Q: What does optB88-vdW//r²SCAN+rVV10 give for tetrakis(dimethylamido)hafnium adsorbed on a full inhibitor layer of (dimethylamino)dimethyl(3,3,3-trifluoropropyl)silane (bound by SiMe2(C2H4CF3)(NMe2) → SiC6H13NF3* + CH3*; 1.3 per nm²) on bare W(110) (1.48 nm² cell) (remark: not checked against measurements; the inhibitors move aside, over an unknown barrier)?
A: The energy change on adsorption of the intact molecule (negative if bound) is -1.38 eV.

Q: What does transition-state theory on HSE06-D3(BJ)//r²SCAN+rVV10 give for the reaction O-H* + SiH3Cl → O-SiH3* + HCl on amorphous HfO2 with 6.7 OH/nm² (1.19 nm² cell, gas at 10 Pa) (remark: not checked against measurements; one patch of a glass that a learned potential made; other bonds change too)?
A: The Ea for desorption of the gaseous product (Arrhenius, 250 °C) is 0.31 eV and the log10[k_des(product) (s⁻¹)] at 250 °C is 12.2.

Task: estimate the optB88-vdW//r²SCAN+rVV10 result for the reaction C4H7O2* → C4H7O* + O* at a full inhibitor layer of butanoic acid (bound by nPrCOOH → C4H7O2* + ½ H2; 5.6 per nm²) on bare TiN(100) surface (1.78 nm² cell) (remark: r2SCAN+rVV10 missed its lab check on layers' densities and losses; the products may lie far above their lowest places).
Answer: ΔE_rxn to the adsorbed products 2.06 eV

Q: What does transition-state theory on optB88-vdW//r²SCAN+rVV10 give for HfCl4 adsorbed on a full inhibitor layer of acetone (bound by acetone → C3H5O* + ½ H2; 4.4 per nm²), less one molecule per cell, on pristine Ru(0001) (1.57 nm² cell) (remark: not checked against measurements; with estimated vibrations)?
A: The molecular desorption activation energy from the local Arrhenius slope at 250 °C is 1.36 eV, the 150 °C rate constant for desorption as the intact molecule, as log10(k/s⁻¹) is 1.4, the 250 °C rate constant for desorption as the intact molecule, as log10(k/s⁻¹) is 4.5 and the 350 °C rate constant for desorption as the intact molecule, as log10(k/s⁻¹) is 6.6.

Task: estimate the transition-state theory on HSE06-D3(BJ)//r²SCAN+rVV10 result for the reaction O-H* + Ru(EtCp)2 → O-Ru(EtCp)* + EtCpH (Ru(EtCp)2 = bis(ethylcyclopentadienyl)ruthenium) at a full inhibitor layer of (tert-butyl)(dimethylamino)dimethylsilane (bound by SiMe2(tBu)(NMe2) + H* → SiC6H15* + C2H7N; 2.1 per nm²), less one molecule per cell, on amorphous SiO2 with 4.1 OH/nm² (1.45 nm² cell, gas at 10 Pa) (remark: not checked against measurements; a higher saddle may lie on the way; an unconfirmed saddle; one patch of a glass that a learned potential made; the slab has a lower form; with estimated vibrations).
Answer: lg(r_net / s⁻¹) per site, competing pathways excluded, T = 150 °C -25.6, lg(r_net / s⁻¹) per site, competing pathways excluded, T = 250 °C -21.3 and lg(r_net / s⁻¹) per site, competing pathways excluded, T = 350 °C -18.4